Formula  Case  Theory  Remark  Result
SiO2 on Si(001)  added P atom (bonded to 1 O at 1.64 Å and 2 Si at 2.29 Å; 1.1 Å into the Si from the interface) at a Si dangling bond (backed by two Si and one O) with P in place of the Si (charge 0; 1.1 Å into the Si from the interface) in a stack  PBEsol ΔSCF on HSE06 geometries  atoms' shifts narrowly missed their lab check; one small model of the interface  P 2p3/2 peak position in binding energy (zero at the Si VBM, one-point experimental calibration) 129.94 eV
hydroxylated α-cristobalite SiO₂(101) (single silanols, 4.9 OH/nm²)  P atom (in a molecule with no bond to the surface; bonded to 3 C) of intact adsorbed PEt3, coverage 0.61 per nm²  PBEsol ΔSCF on r2SCAN+rVV10 geometries  its lab check passed, but had no case like this  P 2p3/2 core ionization energy (relative to the vacuum level of the surface with no adsorbate, calibrated using one experimental peak) 135.64 eV